Task: estimate the r2SCAN+U result for Mn3Fe3Sc4Cr2O18 (P31m).
Answer: max. atomic moment 3.84 Bohr magnetons, magnetization 0.18 T and min(E_non-FM) − E_FM -100.8 meV per magnetic atom

Task: estimate the r2SCAN+U result for Mo2O3 (Ia-3).
Answer: theoretical min. direct gap 2.45 eV

Task: estimate the r²SCAN result for Ru2CuSi (Fm-3m).
Answer: volume per atom 12.4 Å³/atom

Q: What does r2SCAN+rVV10 give for Y4As2Se3 (C2/m)?
A: The net spin moment is 0.00 μB per atom.

Task: estimate the r2SCAN+rVV10 result for Ti3S4F (C2/m).
Answer: enthalpy of formation -1.96 eV atom⁻¹

Q: What does r²SCAN give for a (102)-oriented surface of LuYCo2C2 (Pmmm)?
A: The surface energy per unit area is 1.92 J/m2.

Q: What does LDA give for V6Rh7Bi7 (R3)?
A: The enthalpy of formation is -0.03 eV atom⁻¹.

Task: estimate the r²SCAN result for Ba2Sc2Te5 (Pnma).
Answer: volume per atom 34.7 Å³/atom

Q: What does r2SCAN+rVV10 give for SnSb2Se3S (R3m)?
A: The volume per atom is 26.3 Å³/atom.

Q: What does r²SCAN give for Nb3C (P6322)?
A: The enthalpy of formation is -0.32 eV atom⁻¹.

Task: estimate the r²SCAN result for MgSi3S2 (R-3m).
Answer: energy above the convex hull of competing phases 40 meV per atom and cohesion energy 4.33 eV atom⁻¹

Q: What does r²SCAN give for the (10-10) surface of ScMgCBr (P63mc)?
A: The ionization energy is 4.24 eV.

Task: estimate the r2SCAN+rVV10 result for Y2SnSe4 (C2/m).
Answer: density 5.00 g/cm³, energy above the convex hull of competing phases 42 meV per atom and cohesion energy 4.94 eV atom⁻¹

Task: estimate the HSE06 result for FeTaO4 (Cm).
Answer: theoretical min. direct gap 3.51 eV

Q: What does r²SCAN give for Ga2AlB3 (P63/mmc)?
A: The enthalpy of formation is 0.37 eV atom⁻¹.

Q: What does r²SCAN give for a (311)-oriented surface of La7Bi2Br6 (Fm-3m)?
A: The surface energy per unit area is 0.49 J/m2.